Calculated properties

We ran RPBE//rev-vdW-DF2 on CoH(PF$_3$)$_3$* dissociation to Co(PF$_3$)$_3$* + H* on the CoSi$_2$(110) surface exposing both Co and Si and found that its activation barrier relative to the adsorbed reactant is 0.29 eV.
We ran rev-vdW-DF2 on the dissociation of adsorbed CF$_2$O into adsorbed CFO and F on Ir(100) (remark: this method missed its lab check) and found that its activation barrier relative to the adsorbed reactant is 0.05 eV and its transition-state energy referenced to the vapor-phase reactant is -0.61 eV.
When the reaction Sc(CH3NCH2)(N(CH3)2)2* → Sc(N(CH3)2)2* + CH3NCH2* on Sc/Si-terminated ScSi(010) (axes c < a < b) is calculated with RPBE//rev-vdW-DF2 (remark: further bonds break past the saddle), the activation barrier relative to the adsorbed reactant is 1.61 eV.
We ran rev-vdW-DF2 on CH$_3$OH* → CH$_2$OH* + H* on Ru(0001) precovered with 2.9 PF$_3$/nm² (lateral cell area: 1.02 nm²) (remark: this method missed its lab check on clean surfaces' barriers) and found that its activation barrier relative to the adsorbed reactant is 0.71 eV, its reverse activation barrier from the separately adsorbed products is 0.85 eV and its difference in gas-referenced transition-state energy between the covered and clean surfaces (covered − clean) is -0.11 eV.
When Pt(111): cyclo[CH$_2$CH$_2$CH$_2$CH$_2$CH$_2$]* → cyclo[CH$_2$CH$_2$CH$_2$CH$_2$CH]* + H* is calculated with optB88-vdW//rev-vdW-DF2 (remark: the same calculation in rev-vdW-DF2 missed its lab check), the activation barrier relative to the adsorbed reactant is 0.74 eV and the transition-state energy referenced to the vapor-phase reactant is 0.01 eV.
We ran rev-vdW-DF2 on the reaction Si2H6* → SiH3SiH2* + H* on Si-terminated Mo3Si(110) precovered with 7.4 Br per nm² (1.35 nm² cell) (remark: this method missed its lab check on clean surfaces' barriers; the layer rearranges into a higher form than its reference, and a lower one may exist) and found that its activation barrier relative to the adsorbed reactant is 0.90 eV and its transition-state energy referenced to the vapor-phase reactant is 0.60 eV.
We ran r2SCAN+rVV10//rev-vdW-DF2 on the reaction CH3OH* → CH3* + OH* on Mo(110) precovered with 2.3 (Cp) per nm² (1.75 nm² cell) (remark: the same calculation in rev-vdW-DF2 missed its lab check on clean surfaces' barriers) and found that its activation barrier relative to the adsorbed reactant is 0.98 eV and its reverse activation barrier from the separately adsorbed products is 3.04 eV.
We ran optB88-vdW//rev-vdW-DF2 on Hf(NH$_3$)I$_3$* dissociation to Hf(NH$_2$)I$_3$* + H* on the HfN(100) surface exposing both Hf and N (remark: the same calculation in rev-vdW-DF2 missed its lab check; the barrier may be too low, as DFT didn't follow the whole path) and found that its activation barrier relative to the adsorbed reactant is 0.38 eV.
When the reaction AlH2(Me-amd)* → AlH2* + Me-amd* on Al/Cu-terminated θ-CuAl2(101) (Me-amd: N,N'-dimethylacetamidinate) is calculated with optB88-vdW//rev-vdW-DF2 (remark: the same calculation in rev-vdW-DF2 missed its lab check), the activation barrier relative to the adsorbed reactant is 0.37 eV and the transition-state energy referenced to the vapor-phase reactant is -1.25 eV.
We ran rev-vdW-DF2 on the dissociation of adsorbed CHCHCHCHCCH into adsorbed CHCCHCHCCH and H on W(110) (remark: this method missed its lab check) and found that its activation barrier relative to the adsorbed reactant is 0.47 eV.
We ran optB88-vdW//rev-vdW-DF2 on the reaction Ni(iPr-amd)2* → Ni(CH3CH(CH2)NC(CH3)NCH(CH3)CH3)(iPr-amd)* + H* on Al/Ni-terminated NiAl(110) precovered with 0.6 iPr-amd per nm² (1.64 nm² cell, iPr-amd: N,N'-diisopropylacetamidinate) (remark: the same calculation in rev-vdW-DF2 missed its lab check on clean surfaces' barriers; the layer rearranges into a higher form than its reference, and a lower one may exist) and found that its activation barrier relative to the adsorbed reactant is 1.12 eV.
When the reaction HCHO* → CH2* + O* on Rh(111) precovered with 1.9 (EtCp) per nm² (1.57 nm² cell) is calculated with rev-vdW-DF2 (remark: this method missed its lab check on clean surfaces' barriers), the activation barrier relative to the adsorbed reactant is 1.03 eV and the reverse activation barrier from the separately adsorbed products is 1.24 eV.
We ran r2SCAN+rVV10//rev-vdW-DF2 on SiH$_2$I$_2$* → SiHI$_2$* + H* on CoSi(100) (Co/Si-terminated) with 3.2 nm⁻² of preadsorbed N,N'-dimethylacetamidinate (1.56 nm² cell, Me-amd: N,N'-dimethylacetamidinate) (remark: the same calculation in rev-vdW-DF2 missed its lab check on clean surfaces' barriers; it may split as it lands; the layer has a lower arrangement that the search missed; the barrier may be too low, as DFT didn't follow the whole path; the slab's lower magnetic state isn't used) and found that its activation barrier relative to the adsorbed reactant is 0.30 eV.
We ran r2SCAN+rVV10//rev-vdW-DF2 on the reaction Al(N(CH3)2)(dmap)* → Al(dmap)* + N(CH3)2* on Al/Cu-terminated η2-CuAl(001) (axes b < c < a) (dmap: 1-dimethylamino-2-propoxide) (remark: the same calculation in rev-vdW-DF2 missed its lab check) and found that its activation barrier relative to the adsorbed reactant is 1.37 eV.
We ran r2SCAN+rVV10//rev-vdW-DF2 on the splitting of surface-bound Ni(CH$_2$CHCH$_2$)$_2$ into adsorbed Ni(CH$_2$CHCH$_2$)(CH$_2$CHCH) and one hydrogen adatom on the silicon-terminated (111) face of NiSi$_2$ precovered with 5.2 iodine atoms per square nanometer (lateral cell area: 1.15 nm²) (remark: the same calculation in rev-vdW-DF2 missed its lab check on clean surfaces' barriers) and found that its activation barrier relative to the adsorbed reactant is 0.87 eV, its transition-state energy referenced to the vapor-phase reactant is -1.20 eV and its difference in gas-referenced transition-state energy between the covered and clean surfaces (covered − clean) is 0.59 eV.
When H elimination from adsorbed cyclo[CCHCHCHCHCH] to cyclo[CCCHCHCHCH]* and H* on the C54-TiSi$_2$(131) surface terminated by both Si and Ti (axes a < b < c) is calculated with RPBE//rev-vdW-DF2, the activation barrier relative to the adsorbed reactant is 1.02 eV.
We ran r2SCAN+rVV10//rev-vdW-DF2 on scission of Zr(CH$_3$)F$_3$* into ZrF$_3$* and CH$_3$* on Al-terminated ZrAl$_3$ (110) in the D0₂₃ (ZrAl3-type) structure (remark: the same calculation in rev-vdW-DF2 missed its lab check) and found that its activation barrier relative to the adsorbed reactant is 1.15 eV.
We ran RPBE//rev-vdW-DF2 on Nb(CH$_3$)$_3$Cl$_2$* dissociation to Nb(CH$_3$)$_2$Cl$_2$* and CH$_3$* on the Si-terminated NbSi$_2$(10$\bar{1}$2) surface at a precoverage of 5.2 I nm⁻² (lateral cell area: 1.53 nm²) (remark: the layer rearranges into a higher form than its reference, and a lower one may exist; the reactant is unbound in this method, so this means little) and found that its activation barrier relative to the adsorbed reactant is 4.10 eV.
We ran RPBE//rev-vdW-DF2 on the conversion of Ta(CH$_3$O)$_4$(NH$_2$)* to Ta(CH$_3$OH)(CH$_3$O)$_3$(NH)* on N-terminated ε-TaN(10$\bar{1}$1) (remark: a bond is so stretched that an adsorbate may be little more than its pieces) and found that its activation barrier relative to the adsorbed reactant is 0.95 eV.
We ran optB88-vdW//rev-vdW-DF2 on the reaction Ni(CH2CHCH2)(Cp)* → Ni(CH2CHCH)(Cp)* + H* on Ni/Si-terminated NiSi(111) precovered with 7.8 Ni per nm² (lateral cell area: 1.16 nm²) (remark: the same calculation in rev-vdW-DF2 missed its lab check on clean surfaces' barriers; an adsorbed state may be short-lived; the barrier may be far too high, as the path may not begin at the reactant's lowest pose) and found that its activation barrier relative to the adsorbed reactant is 0.91 eV.
When dissociation of adsorbed NH$_3$ into NH$_2$* and H* on Al-terminated Ni$_2$Al$_3$(10$\bar{1}$1) is calculated with r2SCAN+rVV10//rev-vdW-DF2 (remark: the same calculation in rev-vdW-DF2 missed its lab check), the activation barrier relative to the adsorbed reactant is 0.96 eV and the transition-state energy referenced to the vapor-phase reactant is -0.27 eV.
When the reaction RuCp2* → Ru(cyclo[CCHCHCHCH])(Cp)* + H* on Al-terminated RuAl(100) precovered with 6.2 CH3 per nm² (lateral cell area: 1.61 nm²) is calculated with rev-vdW-DF2 (remark: this method missed its lab check on clean surfaces' barriers), the activation barrier relative to the adsorbed reactant is 1.50 eV, the transition-state energy referenced to the vapor-phase reactant is 0.83 eV and the difference in gas-referenced transition-state energy between the covered and clean surfaces (covered − clean) is 0.40 eV.
When the reaction cyclo[CH(O)CHCHCHCH]* → (Cp)* + O* on Cu(111) is calculated with RPBE//rev-vdW-DF2, the activation barrier relative to the adsorbed reactant is 0.35 eV.
We ran rev-vdW-DF2 on the reaction RuCl2(CO)3* → RuCl2(CO)2* + CO* on Ru/Si-terminated CsCl-type RuSi(110) precovered with 6.2 CH3 per nm² (0.97 nm² cell) (remark: this method missed its lab check on clean surfaces' barriers; the surface itself rearranges; the layer rearranges into a higher form than its reference, and a lower one may exist; an adsorbed state may be short-lived) and found that its activation barrier relative to the adsorbed reactant is 0.65 eV.